Ta$_{5}$V$_{5}$Si$_{6}$ [Amm2, orthorhombic] was studied in optPBE-vdW, where its density of states N(E) averaged over approximately E$_{F}$ ± 0.4 eV equals 0.714 states/eV per atom. Within DFT-PBEsol, substitutional tin on the aluminum site (Sn$_{\mathrm{Al}}$) (site 1 of 3) in FeAl$_{6}$ [Cmcm, orthorhombic] (1 in 24) is found to have a density of states N(E) averaged over approximately E$_{F}$ ± 0.4 eV of 0.355 states/eV per atom. Within DFT-r2SCAN, a neutral Pt-on-Ag antisite in PtPd2Ag3 [P-3m1] (36-atom cell) is found to have a density of states N(E) averaged over approximately E$_{F}$ ± 0.4 eV of 0.673 states/eV per atom. A neutral tin antisite on the germanium site (Sn$_{\mathrm{Ge}}$) in Sn$_{3}$GeSi$_{2}$ [Cm, monoclinic] (36-atom cell) was studied in DFT-PBEsol, where its density of states N(E) averaged over approximately E$_{F}$ ± 0.4 eV equals 0.091 states/eV per atom. HfMo$_{2}$S$_{6}$ [P-31m, trigonal] was studied in HSE06+D3(BJ), where its density of states N(E) averaged over approximately E$_{F}$ ± 0.4 eV equals 0.365 states/eV per atom. Substitutional silver on the zinc site (Ag$_{\mathrm{Zn}}$) (next to 5 Pd, 1 Ti and 8 Zn) in TiPd$_{2}$Zn$_{3}$ [P4mm, tetragonal] (1 in 12) was studied in DFT-PBEsol, where its density of states N(E) averaged over approximately E$_{F}$ ± 0.4 eV equals 0.559 states/eV per atom, its spin polarization P close to the Fermi level equals 4.07 %, its M$_{tot}$ per cell equals 2.073 Bohr magnetons and its largest local magnetic moment (spin contribution) equals 0.431 Bohr magnetons. A neutral argon interstitial (Ar$_{\mathrm{i}}$) in Ag$_{14}$InSn [P4/mmm, tetragonal] (32-atom cell) was studied in r2SCAN+rVV10, where its density of states N(E) averaged over approximately E$_{F}$ ± 0.4 eV equals 0.263 states/eV per atom. Within BLYP, CuMo$_{7}$N$_{8}$ [P3m1, trigonal] (far pair) is found to have a density of states N(E) averaged over approximately E$_{F}$ ± 0.4 eV of 0.451 states/eV per atom.